Computed values

[DFT-r2SCAN] amorphous phase of In-Ga-Zn-O with 1:1:4 cation stoichiometry, O atom (neighbours Zn at 1.96 Å (which has 4 O), In at 2.09 Å (4 O), In at 2.12 Å (4 O), Zn at 2.45 Å (4 O); 2.56 Å from the defect) at an O vacancy holding one H (charge +1; as H on metal; the missing O was bonded to 1 In, 1 Ga and 2 Zn; nearest metals Ga at 1.8 Å, Zn at 2.0 Å, In at 2.5 Å, Zn at 2.6 Å and Ga at 3.2 Å) (remark: such values missed their lab check; a learned potential made the glass): ¹⁷O quadrupole coupling C_Q (eQV_zz/h) = -3.48 MHz, quadrupole asymmetry parameter η = 0.66
[DFT-r2SCAN] amorphous Ga-Zn oxide (Ga:Zn = 1:2), O atom (bonded to 4 Zn at 1.91 to 1.99 Å), defect-free, quenched sample 3 (remark: such values missed their lab check; a learned potential made the glass): ¹⁷O quadrupole coupling C_Q (eQV_zz/h) = 1.60 MHz, quadrupole asymmetry parameter η = 0.58
[HSE06 on r2SCAN geometries] amorphous indium zinc oxide with an atomic In:Zn ratio of 1:1, O atom (bonded to 3 In and 1 Zn; 3.03 Å from the defect) at an O vacancy (charge 0; the missing O was bonded to 2 In and 2 Zn; nearest metals In at 1.7 Å, In at 2.0 Å, Zn at 2.1 Å, Zn at 2.5 Å and In at 3.6 Å) (remark: such values missed their lab check; a learned potential made the glass): ¹⁷O quadrupole coupling C_Q (eQV_zz/h) = 2.49 MHz
[LAK on r2SCAN geometries] amorphous indium zinc oxide with an atomic In:Zn ratio of 2:1, O atom (of a hydroxyl; neighbours In at 2.21 Å (which has 6 O), In at 2.27 Å (5 O); H at 0.970 Å; 0.97 Å from the defect) at interstitial H (charge -1; as a hydroxyl; nearest metals Zn at 2.3 Å, In at 2.5 Å, In at 2.7 Å, In at 2.8 Å and In at 2.9 Å) (remark: such values missed their lab check; a learned potential made the glass; it may ionize in a larger cell; metals trap two of the electrons, and in HSE06 such forms are almost never as stable as charge +1): ¹⁷O quadrupole coupling C_Q (eQV_zz/h) = -6.52 MHz, quadrupole asymmetry parameter η = 0.56
[HSE06 on r2SCAN geometries] amorphous phase of In-Ga-Zn-O with 1:2:1 cation stoichiometry, O atom (bonded to 1 In, 1 Ga and 2 Zn; 2.84 Å from the defect) at interstitial H (charge -1; as H on metal; nearest metals Zn at 1.7 Å, Ga at 1.9 Å, Zn at 2.4 Å, Ga at 2.5 Å and In at 3.4 Å) (remark: such values missed their lab check; a learned potential made the glass; usually not the lowest form at this charge): ¹⁷O quadrupole coupling C_Q (eQV_zz/h) = 3.73 MHz
[HSE06 on r2SCAN geometries] amorphous-phase Ga2O3, O atom (bonded to 3 Ga; 3.07 Å from the defect) at interstitial H (charge -1; as H on metal; nearest metals Ga at 1.5 Å, Ga at 2.6 Å, Ga at 3.4 Å, Ga at 3.4 Å and Ga at 3.5 Å) (remark: such values missed their lab check; a learned potential made the glass; usually not the lowest form at this charge): ¹⁷O quadrupole coupling C_Q (eQV_zz/h) = 6.31 MHz
[DFT-r2SCAN] amorphous indium zinc oxide with an atomic In:Zn ratio of 5:1, O atom (bonded to 4 In at 2.10 to 2.46 Å), pristine structure from quench run 6 (remark: such values missed their lab check; a learned potential made the glass): ¹⁷O quadrupole coupling C_Q (eQV_zz/h) = 4.00 MHz, quadrupole asymmetry parameter η = 0.59
[DFT-r2SCAN] amorphous In-Ga oxide (In:Ga = 1:5), O atom (bonded to 1 In and 2 Ga; 3.87 Å from the defect) at an O vacancy (charge 0; the missing O was bonded to 3 Ga; nearest metals Ga at 1.4 Å, Ga at 1.6 Å, Ga at 2.8 Å, Ga at 3.2 Å and Ga at 3.4 Å) (remark: such values missed their lab check; a learned potential made the glass; the sign means little, as η is near 1): ¹⁷O quadrupole coupling C_Q (eQV_zz/h) = 4.20 MHz, quadrupole asymmetry parameter η = 0.91
[LAK on r2SCAN geometries] amorphous indium zinc oxide with an atomic In:Zn ratio of 1:2, O atom (bonded to 1 In and 3 Zn; 2.68 Å from the defect) at an O vacancy (charge +2; the missing O was bonded to 4 Zn; nearest metals Zn at 2.0 Å, Zn at 2.4 Å, Zn at 2.8 Å, Zn at 2.8 Å and Zn at 3.1 Å) (remark: such values missed their lab check; a learned potential made the glass; includes a lasting rearrangement of the glass): ¹⁷O quadrupole coupling C_Q (eQV_zz/h) = 1.84 MHz
[HSE06 on r2SCAN geometries] amorphous phase of In-Ga-Zn-O with 5:1:3 cation stoichiometry, O atom (bonded to 1 In and 3 Zn; 2.96 Å from the defect) at an O vacancy holding two H (charge +2; as one H on metal and a hydroxyl; the missing O was bonded to 2 In, 1 Ga and 1 Zn; nearest metals In at 2.2 Å, Zn at 2.2 Å, In at 2.3 Å, Ga at 2.3 Å and In at 3.4 Å) (remark: such values missed their lab check; a learned potential made the glass): ¹⁷O quadrupole coupling C_Q (eQV_zz/h) = -1.67 MHz
[DFT-r2SCAN] amorphous In-Ga-Zn oxide (In:Ga:Zn = 1:3:6), O atom (bonded to 1 In and 3 Zn; 2.53 Å from the defect) at an O vacancy (charge +2; the missing O was bonded to 1 In and 3 Zn; nearest metals Zn at 2.2 Å, Zn at 2.2 Å, Zn at 2.3 Å, In at 2.4 Å and Zn at 3.0 Å) (remark: such values missed their lab check; a learned potential made the glass; includes a lasting rearrangement of the glass): ¹⁷O quadrupole coupling C_Q (eQV_zz/h) = -1.54 MHz, quadrupole asymmetry parameter η = 0.12
[HSE06 on r2SCAN geometries] amorphous Ga-Zn oxide (Ga:Zn = 1:1), O atom (bonded to 2 Ga and 1 Zn; to 2 Ga and 2 Zn without the defect; 3.60 Å from the defect) at interstitial H (charge +1; as a hydroxyl; nearest metals Zn at 2.4 Å, Zn at 2.4 Å, Zn at 2.6 Å, Ga at 2.7 Å and Zn at 2.7 Å) (remark: such values missed their lab check; a learned potential made the glass; includes a lasting rearrangement of the glass): ¹⁷O quadrupole coupling C_Q (eQV_zz/h) = 4.52 MHz